When hafnium germanate [I-4] is calculated with DFT (r2SCAN), the mass per unit volume is 8.40 g/cm3 and the cohesive energy is 6.37 eV/atom. When Na17BaMg18RhBi17 [Cm] is calculated with r2SCAN+rVV10, the mass per unit volume is 5.00 g/cm3, the ΔE vs. competing phases is 44 meV atom⁻¹, the cohesive energy is 2.41 eV/atom and the density of states at the Fermi level is 0.04 per eV per atom. We ran DFT (LDA) on MoTe [P6_3/m] and found that its mass per unit volume is 5.04 g/cm3, its ΔE vs. competing phases is 58 meV atom⁻¹ and its density of states at the Fermi level is 0.45 per eV per atom. When CeCoSn2 [P21/m] is calculated with DFT (r2SCAN), the mass per unit volume is 7.77 g/cm3, the ΔE vs. competing phases is 45 meV atom⁻¹, the cohesive energy is 4.26 eV/atom and the density of states at the Fermi level is 0.38 per eV per atom. We ran r2SCAN+U on CuSc2Ti5O14 [P-1] and found that its mass per unit volume is 3.96 g/cm3 and its ΔE vs. competing phases is 44 meV atom⁻¹. We ran DFT (r2SCAN) on Ba8Bi3SbSe2 [C2] and found that its mass per unit volume is 5.84 g/cm3, its ΔE vs. competing phases is 4 meV atom⁻¹ and its cohesive energy is 3.74 eV/atom. We ran r2SCAN+rVV10 on Sr3ZrO5 [P4/mbm] and found that its mass per unit volume is 5.06 g/cm3, its ΔE vs. competing phases is 56 meV atom⁻¹ and its cohesive energy is 6.22 eV/atom. When Ni9Au2O13 [P2/m] is calculated with DFT (r2SCAN), the mass per unit volume is 7.12 g/cm3, the ΔE vs. competing phases is 86 meV atom⁻¹, the cohesive energy is 4.50 eV/atom and the density of states at the Fermi level is 0.19 per eV per atom. We ran r2SCAN+rVV10 on Ti5S2 [I4/mmm] and found that its mass per unit volume is 4.38 g/cm3, its ΔE vs. competing phases is 168 meV atom⁻¹, its cohesive energy is 5.30 eV/atom and its density of states at the Fermi level is 0.43 per eV per atom. When Ni3Ir2Zn4GeSb [P3m1] is calculated with DFT (r2SCAN), the mass per unit volume is 10.88 g/cm3, the ΔE vs. competing phases is 79 meV atom⁻¹, the cohesive energy is 3.91 eV/atom and the density of states at the Fermi level is 0.45 per eV per atom. We ran DFT (r2SCAN) on Ca3Cd(O2)4 [P2] and found that its mass per unit volume is 3.97 g/cm3, its ΔE vs. competing phases is 83 meV atom⁻¹ and its cohesive energy is 4.26 eV/atom. When Tl2Ba5F12 [R-3m] is calculated with r2SCAN+rVV10, the mass per unit volume is 5.61 g/cm3, the ΔE vs. competing phases is 17 meV atom⁻¹ and the cohesive energy is 5.11 eV/atom. When Ho5Ru2Te2 [Cmce] is calculated with r2SCAN+rVV10, the mass per unit volume is 9.39 g/cm3, the ΔE vs. competing phases is 14 meV atom⁻¹ and the density of states at the Fermi level is 0.38 per eV per atom. When Cd2Sb2Se3S2 [R3m] is calculated with r2SCAN+rVV10, the mass per unit volume is 5.43 g/cm3 and the cohesive energy is 2.88 eV/atom. When Ni3VW2O12 [P2/c] is calculated with DFT (r2SCAN), the mass per unit volume is 7.06 g/cm3, the ΔE vs. competing phases is 41 meV atom⁻¹ and the cohesive energy is 5.74 eV/atom. We ran r2SCAN+rVV10 on BaAg2SiTe4 [I222] and found that its mass per unit volume is 5.88 g/cm3, its ΔE vs. competing phases is 16 meV atom⁻¹ and its cohesive energy is 3.54 eV/atom. When MgTi4VC4N2 [P-3m1] is calculated with DFT (r2SCAN), the mass per unit volume is 4.81 g/cm3, the ΔE vs. competing phases is 27 meV atom⁻¹ and the density of states at the Fermi level is 0.17 per eV per atom. When K2Sc3Zr6O6N6 [Cm] is calculated with DFT (r2SCAN), the mass per unit volume is 5.03 g/cm3, the ΔE vs. competing phases is 47 meV atom⁻¹, the cohesive energy is 6.62 eV/atom and the density of states at the Fermi level is 0.14 per eV per atom. When NaPtCu [Imma] is calculated with DFT (r2SCAN), the mass per unit volume is 9.60 g/cm3, the ΔE vs. competing phases is -20 meV atom⁻¹, the cohesive energy is 3.81 eV/atom and the density of states at the Fermi level is 0.37 per eV per atom. When Na2LaAcO2N2H2 [C2/m] is calculated with DFT (r2SCAN), the mass per unit volume is 5.34 g/cm3 and the cohesive energy is 4.50 eV/atom. When delafossite CuCoO2 is calculated with DFT (r2SCAN), the mass per unit volume is 6.56 g/cm3, the ΔE vs. competing phases is -57 meV atom⁻¹ and the cohesive energy is 4.69 eV/atom. When Hf2Ti7VN10 [Pm] (no spin) is calculated with DFT (r2SCAN), the mass per unit volume is 7.40 g/cm3, the cohesive energy is 6.74 eV/atom and the density of states at the Fermi level is 0.439 per eV per atom. When NaLi2CaAlSiN4 [Pc] is calculated with DFT (r2SCAN), the mass per unit volume is 2.88 g/cm3, the ΔE vs. competing phases is 25 meV atom⁻¹ and the cohesive energy is 4.45 eV/atom. When CuInZrSe2S [Pnma] is calculated with r2SCAN+rVV10, the mass per unit volume is 5.60 g/cm3, the ΔE vs. competing phases is 57 meV atom⁻¹ and the cohesive energy is 4.55 eV/atom. When MgVO2 [P2/m] is calculated with DFT (r2SCAN), the mass per unit volume is 4.66 g/cm3, the ΔE vs. competing phases is 24 meV atom⁻¹ and the cohesive energy is 5.61 eV/atom. We ran r2SCAN+rVV10 on MgNi3B [Pm-3m] and found that its mass per unit volume is 6.31 g/cm3, its ΔE vs. competing phases is 80 meV atom⁻¹, its cohesive energy is 4.79 eV/atom and its density of states at the Fermi level is 0.63 per eV per atom. When GdAg8CuHg14Ga8S32 [P-4] is calculated with DFT (r2SCAN), the mass per unit volume is 6.03 g/cm3, the ΔE vs. competing phases is 35 meV atom⁻¹ and the cohesive energy is 2.90 eV/atom. We ran DFT (r2SCAN) on MgSeO4·3H2O [P2_13] and found that its mass per unit volume is 2.59 g/cm3, its ΔE vs. competing phases is 17 meV atom⁻¹ and its cohesive energy is 3.80 eV/atom. When CaScGe [P4/nmm] is calculated with DFT (r2SCAN), the mass per unit volume is 3.51 g/cm3, the ΔE vs. competing phases is 38 meV atom⁻¹, the cohesive energy is 4.07 eV/atom and the density of states at the Fermi level is 0.14 per eV per atom. We ran r2SCAN+rVV10 on Cu2TaNiTe4 [Fmm2] and found that its mass per unit volume is 7.18 g/cm3, its ΔE vs. competing phases is 144 meV atom⁻¹, its cohesive energy is 4.11 eV/atom and its density of states at the Fermi level is 0.16 per eV per atom. When MgBe2(PO4)2 [C2/c] is calculated with DFT (r2SCAN), the mass per unit volume is 2.71 g/cm3, the ΔE vs. competing phases is 17 meV atom⁻¹ and the cohesive energy is 5.73 eV/atom. When Sc7C5 [C2/m] is calculated with DFT (r2SCAN), the mass per unit volume is 3.65 g/cm3, the ΔE vs. competing phases is 83 meV atom⁻¹, the cohesive energy is 6.07 eV/atom and the density of states at the Fermi level is 0.40 per eV per atom.